- NiCu2In (space group P4/mmm), Cd substituting for In, 1 in 8: r²SCAN lattice constant a 3.706 Å, lattice constant c 3.878 Å, mean distance from the doped site to its 12 nearest neighbours 2.661 Å, change in volume per atom -0.238 %